Calculated properties

We ran PET-OMat-S (machine-learned potential) on a silver atom occupying a niobium lattice site (AgNb) (7-fold site) in Nb5Se4 (space group I4/m) (1 of 15 replaced) and found that its substitutional energy is 1.33 eV. We ran HSEsol on Ga8N2As3PSb2 (space group C2) (remark: doubtful: it includes the strain energy of another functional's geometry) and found that its energy of mixing ΔE_mix (reference states: Ga4NAs2Sb and Ga4NP2Sb, both in space group I-42m) is 0.168 meV atom⁻¹.